Simulation summary

r2SCAN meta-GGA predicts that Pb1 Si1 (P63/mmc) has a bulk modulus of 54 GPa. PET-OMat-S (machine-learned potential) gives Ge1 Pd1 Pt1 Si1 (Pm) a bulk modulus of 144 GPa. PET-OMat-S (machine-learned potential) predicts that Cr1 Fe1 Ni1 Pt1 (P4mm) has a bulk modulus of 189 GPa. vdW-DF predicts that pyrite-type OsS2 (Pa-3) has a bulk modulus of 165 GPa. DFT (PBEsol) gives Lu2Zr2O7 pyrochlore a bulk modulus of 179 GPa. PET-OMAD-S (machine-learned potential) gives C6 Ta4 Ti1 W1 (P3m1) a bulk modulus of 300 GPa. PET-MAD-S 1.6+D3(BJ) (machine-learned potential) gives Ca2NF (P-3m1) a bulk modulus of 74 GPa. MACE-MPA-0 (machine-learned potential) predicts that Pb2ZrNbO6 (Fm-3m) has a bulk modulus of 157 GPa.